r2SCAN with a full core hole run on amorphous-phase InGaZnO₄, O atom (neighbours Ga at 1.82 Å (which has 4 O), Zn at 1.96 Å (5 O), Zn at 1.98 Å (4 O)), lower-energy rearrangement of defect-free quenched sample 8, with a broadening of 1 eV, photon energies calibrated to the peak measured for ZnO (remark: such values missed their lab check; a learned potential made the glass) finished: leading-edge position of the O K-edge XAS at σ_abs = 0.25 Mb = 531.74 eV, O K-edge XAS intensity-weighted average energy (IWAE, 528–548 eV) = 538.43 eV, O K-edge XANES peak energy (peak 1 of 4) = 533.5 eV, O K-edge absorption peak energy (2nd of 4 peaks) = 535.4 eV, O K-edge XAS peak energy E_peak (3rd of 4) = 538.4 eV, 4th peak energy in O K-XANES (of 4 peaks) = 542.3 eV